FeSi-type RuSi in P213, interstitial C by DD-RSH-CAM (remark: an unsure finite-size correction; a lower state may be missing; spin-orbit coupling matters here, and is left out; a charge may not be stable; this method missed its lab check) -> transition level above valence band (+2/0) 0.09 eV, transition level below conduction band (+2/0) 0.37 eV
Rh(cyclo[CCH2CH2CHCHCH2CH2CH])Cp adsorbed on Rh(211) by rev-vdW-DF2 (remark: some starts fell apart, so it may be short-lived) -> shortest bond from adsorbate Rh to surface Rh 2.55 Å, shortest bond from adsorbate C to surface Rh 2.09 Å, longest C-C bond length within the adsorbate 1.55 Å, longest Rh-C bond length within the adsorbate 2.13 Å
CH2NC(CH2)N(a) → CH2CN(a) + CH2N(a) at the Si-terminated NiSi2(111) surface by r²SCAN+rVV10//rev-vdW-DF2 (remark: not checked against measurements) -> reaction energy (each species adsorbed separately) 0.53 eV
OH on Ni-terminated δ-Ni2Si(100), axes b < a < c by rev-vdW-DF2 (remark: this method missed its lab check) -> formation energy (against H2O(g) and H2(g)) -0.66 eV
the reaction AlF* + H* → Al* + HF* on Ru(0001) by RPBE//rev-vdW-DF2 (remark: only an estimate, as no saddle converged; the top lies below the separated reactants or products) -> activation barrier from the separately adsorbed reactants 2.35 eV
CoSi2 in Fm-3m, free-standing 3.07 nm thick (111) film, 30 atomic layers, both faces Si-terminated and cut 0.77 Å above the next Co layer, with 8.2 O atoms/nm² adsorbed in an ordered layer on the top face, 300 K, current along [10-1], by projection on atomic spheres by r2SCAN meta-GGA -> share of the ballistic conductance (on the adsorbed O) 1.8 %, share of the ballistic conductance (layer 1 from the top, Si) 1.3 %, share of the ballistic conductance (layer 2 from the top, Co) 9.2 %, share of the ballistic conductance (layer 3 from the top, Si) 1.3 %, share of the ballistic conductance (layer 4 from the top, Si) 0.9 %, share of the ballistic conductance (layer 5 from the top, Co) 7.5 %
clean As-terminated Si(001)-(2×1), reaction Sb2(g) → Sb2* (adsorption of a growth species), periodic surface cell, 2.36 nm² by HSE06-D3(BJ)//r²SCAN+rVV10 (remark: not checked against measurements; includes a rearrangement of the surface) -> adsorption energy (negative if bound) -3.07 eV
amorphous Si3N4 with 4.3 F and 4.3 NH per nm², reaction F* + HfCl4 → Cl* + HfFCl3, 1.16 nm² cell by r²SCAN+rVV10 (remark: its edge-sharing tetrahedra may be unusually reactive; one patch of a glass that a learned potential made; the slab has a lower form) -> length of the new Cl-Si bond in the product 2.04 Å
clean h-La2O3(0001), reaction La(acac)2* + Hacac(g) → La(acac)3* + H* (on O) at a top La atom (originally bonded to 6 O), 1.20 nm^2 surface supercell by HSE06-D3(BJ)//r²SCAN+rVV10 (remark: not checked against measurements; a state may be metastable; crowded by its periodic images) -> reaction energy of the ligand's uptake -2.33 eV
oxygen vacancy near the a-HfO2/a-In3GaZn2O8 interface, site in the amorphous HfO2 film, 1.1 Å off interface 1, bonds to 2 hafnium and 1 zinc by HISS (remark: one site in one model; one charge is only metastable; a lower structure may be missing; the same calculation in HSE06 missed its lab check) -> transition level above valence band of amorphous In3GaZn2O8 (+2/0) 3.64 eV
pristine tungsten (100) surface, one impact of a neutral 15 eV He atom, incident along the normal, on a line that passes 1.81 Å from W at the top and 1.89 Å from W at the top, slab at 0 K by r²SCAN molecular dynamics (remark: one trajectory, not a mean) -> kinetic energy of the atoms that stay (at the run's end, after 312 fs) 2.80 eV, gain in potential energy (at the run's end, after 312 fs) 10.47 eV, energy carried off by the damping that stands for the surrounding solid (at the run's end, after 312 fs) 1.82 eV
atomic H adsorbed on Al/Ni-terminated NiAl(110) precovered with 0.6 Ni(Cp) per nm², 1.64 nm² cell by rev-vdW-DF2 (remark: this method missed its lab check on clean surfaces) -> formation energy (against H2(g)) -0.35 eV